Simulation summary

Crystal; System; Method; Remark; (+1/0) charge transition level above the VBM of orthorhombic Hf0.5Zr0.5O2 [eV]; Thermodynamic (+1/0) charge-state transition level below the CB minimum of orthorhombic-phase Hf0.5Zr0.5O2 [eV]; +1/0 trap level above the valence band edge of amorphous SiO2 [eV]; EC − Et (+1/0, a-SiO2) [eV]
interstitial O near the interface of orthorhombic Hf0.5Zr0.5O2(100) on amorphous SiO2; 0.8 Å into the amorphous SiO2 from interface 2, bonded to 1 O + 1 Si at charge +2, bonded to 1 Hf + 2 Si at charge -2; HSE06; "one site in one model; this method missed its lab check"; 1.48; 4.09; 1.95; 5.52